Calculated properties

DFT-PBEsol predicts that MgSr2S2I2 (space group I4/mmm, #139) has an elastic Debye temperature of 229.2 K.
optB88-vdW predicts that TiIr2RhAl4 (space group R-3m) (remark: not the ground state) has a density of states within about 0.4 eV of the Fermi level of 0.576 states/eV per atom, a spin polarisation near the Fermi level of 36.04 % and a largest spin moment on one atom of 1.046 μB.
HSE03 predicts that Au(Pt) in CoPtO2 delafossite (1 out of 7) (remark: doubtful: the average over energy may be far from the value at the Fermi level itself, and can even change the other way) has a density of states within about 0.4 eV of the Fermi level of 0.091 states/eV per atom.
optB88-vdW gives neutral Al(Mg) in AlCuPtY3Mg3 (space group P3, #143) (cell size N_atoms = 27) a density of states within about 0.4 eV of the Fermi level of 0.648 states/eV per atom.
DFT-PBEsol gives a (11-20)-oriented surface of Ta2Hf2C3 (space group R3m, #160) (thickness t = 6.4 Å) a work function of 3.55 eV.
HISS gives RhMoZr2 (space group P4/mmm, #123) a density of states within about 0.4 eV of the Fermi level of 0.618 states/eV per atom.
DFT-r2SCAN predicts that neutral H(i) in Mo3NbTi4C4 (space group R3m, #160) (cell size N_atoms = 24) has a density of states within about 0.4 eV of the Fermi level of 0.706 states/eV per atom.
DFT-r2SCAN predicts that a (001)-oriented surface of Ni2Ir (space group I4/mmm, #139) (thickness t = 20.6 Å) has a mean distance to the nearest neighbour of 2.490 Å, a distance between the film's outermost nuclei of 18.71 Å and a shortest distance between two atoms of 2.466 Å.
AM05 gives a neutral Nb-on-Pd antisite in NbRhPtPd (space group I-4m2) (32-atom cell, from the pure elements) (remark: doubtful: it includes the strain energy of another functional's geometry) a formation energy of -0.21 eV.
r2SCAN+D3(BJ)-ATM gives neutral V(Zn) (site 1 of 3) in Zn3Sr4Ge (space group Pmm2, #25) (32-site supercell, all Δμ = 0 relative to the elemental phases) a formation energy of 0.72 eV.
DFT-r2SCAN predicts that Y substituting for Rh in A15 Cr3Rh (space group Pm-3n) (25% Y) has a density of states within about 0.4 eV of the Fermi level of 1.131 states/eV per atom.
MS2 gives ordered Hf0.8Zr0.2Se2 (space group C2/m, #12) a computed band gap of 0.60 eV.
HSE12 predicts that a (110)-oriented film of ZnNiY2 (approximately 10 Å thick, with Sc on the outermost Y sites) has a computed band gap of 0.00 eV.
TASK gives an atomically thin sheet of Sn3Nb2S6Se4 (space group Cm, #8) (layer count 2) (remark: doubtful) an ionization potential of 5.61 eV.
MEAM (force field) predicts that a (311)-oriented surface of L12 Co3V (thickness t = 5.2 Å) has a surface energy of 2.39 J/m².
HISS predicts that a (100)-oriented surface of Fe7Mn (space group I4/mmm, #139) (thickness t = 3.9 Å) has a density of states within about 0.2 eV of the Fermi level of 0.165 states/eV per atom, a spin polarisation near the Fermi level of 19.14 % and a largest spin moment on one atom of 4.032 μB.